compound	symmetry	system	method	atomic volume [Å^3/atom]
Fe2PtPd	No. 123	ferromagnetic	PBEsol	13.3